When a Si atom (in ClH2OSi; bonded to H, O and Cl, and to O of the surface) of the adsorbed product of the step O-SiHCl2* + H2O → O-SiHCl(OH)* + HCl (earlier: SiHCl3 binds at O-H and loses Cl as HCl) on amorphous SiO2 with 4.1 OH per nm² (coverage 0.69 per nm²) is calculated with r2SCAN+rVV10 (remark: one small patch, and a learned potential made the glass; the surface is metastable, as it has a lower form; the product may have lower forms), the d_Si-H is 1.46 Å, the d_Si-O is 1.61 Å, the d_Si-Cl is 2.07 Å, the adsorbate–substrate bond distance d(Si–O) is 1.62 Å and the height h above the top non-H atom of the adsorbate-free slab is 0.8 Å.